Simulation summary

Task: estimate the MACE-MPA-0 (machine-learned potential) result for W₂ReMoS₇Se (Pm) (remark: doubtful: it includes the strain energy of another functional's geometry).
Answer: mixing enthalpy with respect to Pm W₂Mo₂S₇Se and Pm W₂Re₂S₇Se 1.591 meV per atom